Calculated properties

Task: estimate the r2SCAN+D4 result for GaTa₅₂Se₂₇ (I4).
Answer: magnetization M 0.00 μB/atom

Q: What does HSE06 hybrid DFT give for Rb₂WSe₄ (Pnma)?
A: The magnetization M is 0.00 μB/atom.

Task: estimate the r2SCAN meta-GGA result for MgScReN4 (Cmcm).
Answer: magnetization M 0.00 μB/atom

Q: What does r2SCAN meta-GGA give for Li₃Ni₂Ga₃ (R3̄m)?
A: The magnetization M is 0.00 μB/atom.

Task: estimate the r2SCAN meta-GGA result for Ta₂Si₃As (Pmma).
Answer: magnetization M 0.00 μB/atom

Task: estimate the r2SCAN meta-GGA result for SrIn₂O₄ (Fd3̄m).
Answer: magnetization M 0.00 μB/atom

Q: What does r2SCAN meta-GGA give for Ti₆NiPd (F4₁32) (remark: the magnetic order is undecided)?
A: The magnetization M is 0.00 μB/atom.

Task: estimate the r2SCAN+rVV10 result for Sn₂WO₅ (P2₁/c).
Answer: magnetization M 0.00 μB/atom

Q: What does r2SCAN meta-GGA give for FePd2 (P-3m1)?
A: The magnetization M is 1.27 μB/atom.

Q: What does r2SCAN meta-GGA give for MnFeSi (P3m1) (remark: the magnetic order is undecided)?
A: The magnetization M is 0.33 μB/atom.

Q: What does r2SCAN meta-GGA give for Cu2Ge2WSe4S4 (P-42m)?
A: The magnetization M is 0.00 μB/atom.

Task: estimate the r2SCAN meta-GGA result for Pt₃Si₇ (Im3̄m).
Answer: magnetization M 0.00 μB/atom

Task: estimate the r2SCAN meta-GGA result for Co₁₀AlB₃ (Fm3̄m).
Answer: magnetization M 0.90 μB/atom

Q: What does r2SCAN+rVV10 give for Ba₄C₇ (I4̄2d)?
A: The magnetization M is 0.00 μB/atom.

Task: estimate the r2SCAN meta-GGA result for Sc₆Hf₄C₈Te (P2/m).
Answer: magnetization M 0.00 μB/atom

Q: What does r2SCAN+rVV10 give for OsC₂O₂I₂ (Pbca)?
A: The magnetization M is 0.00 μB/atom.

Q: What does r2SCAN meta-GGA give for antiperovskite La3InN (Pm-3m)?
A: The magnetization M is 0.00 μB/atom.

Task: estimate the r2SCAN+rVV10 result for Na₄Ag₂Se (I4̄2d).
Answer: magnetization M 0.00 μB/atom

Q: What does r2SCAN+rVV10 give for BiRuS (P2₁/c)?
A: The magnetization M is 0.00 μB/atom.

Q: What does r2SCAN+D4 give for La₂CBr₂ (P3̄m1)?
A: The magnetization M is 0.00 μB/atom.

Q: What does r2SCAN meta-GGA give for Rh₄GeB (Pnma)?
A: The magnetization M is 0.00 μB/atom.

Q: What does DFT (PBEsol) give for Pt₃PbSn₅ (Imm2)?
A: The magnetization M is 0.00 μB/atom.

Q: What does r2SCAN meta-GGA give for Ti₃Mo₂N₅ (P6₃/mmc)?
A: The magnetization M is 0.00 μB/atom.

Q: What does r2SCAN meta-GGA give for SrMgB2O5 (C2/c)?
A: The magnetization M is 0.00 μB/atom.